CsRbSb2O4 in C2, monoclinic
functional: r2SCAN
nearest neighbours (Sb–O): 1.97 Å
nearest neighbours (Rb–O): 2.89 Å
nearest neighbours (Cs–O): 2.94 Å

Mg2Pd8Sb in Immm, orthorhombic
functional: r2SCAN
mean Bader basin volume (Mg): 5.5 Å³
mean Bader basin volume (Pd): 19.0 Å³
mean Bader basin volume (Sb): 16.3 Å³